compound & symmetry & case & functional & remark & result \\
\hline
W$_{2}$MoCrN$_{4}$ & P3m1 & +1% equibiaxial strain in (10-10) & DFT-PBE & doubtful & density of states within about 0.2 eV of the Fermi energy 0.478 states/eV per atom; E(ε) − E(0) 4.378 meV per atom; mean biaxial stress (tension positive) 7.268 GPa \\
Ba2Zr2Hf3O12 & R-3 & - & PET-OMat-S (machine-learned potential) & - & G$_{VRH}$ 62.02 GPa; aggregate Young's modulus Y (VRH) 159.2 GPa; single-crystal elastic constant C11 261.4 GPa; single-crystal elastic constant C12 108.0 GPa; single-crystal elastic constant C13 72.57 GPa; single-crystal elastic constant C33 139.9 GPa \\